DFT results

- MoPt4Ni3 (C2/m), gold replacing nickel (Au_{Ni}) (next to 4 Mo and 8 Pt), 1 in 12: SevenNet-l3i5 (machine-learned potential) substitution energy E_sub 1.45 eV
- BaMgAg (Pnma): DFT (PBEsol) mean density of states in a window of roughly ±0.4 eV centred on E_F 0.683 states/eV per atom, VRH shear modulus G 9.94 GPa, VRH-averaged elastic modulus E 26.79 GPa, Poisson's ratio (Hill) 0.347, aggregate compressional wave velocity V_P 2.884 km/s, aggregate shear-wave velocity V_S 1.394 km/s
- Ti2Sn3S4Se6 (Cm), sheet, 2 layers: PET-OMat-S+D3(BJ) (machine-learned potential) energy of cleavage 0.40 J m-2
- Zr3PdZn2 (P4/mmm), (1 0 1) slab, 12.5 Å film: hybrid DFT (HSE06) mean density of states in a window of roughly ±0.2 eV centred on E_F 0.527 states/eV per atom